Crystal & Functional & Remark & Shortest interfacial Hf–N bond, adsorbate Hf to surface N [angstrom] & Minimum Hf-Hf bond length between adsorbate and surface [angstrom] & Longest Hf-C bond length in the adsorbate [angstrom] & Intra-adsorbate C–C bond length [angstrom] \\
\hline
HfCp adsorbed on Hf/N-terminated HfN(100) & rev-vdW-DF2 & the program warned about an electronic state & 2.12 & 3.14 & 2.54 & 1.42 \\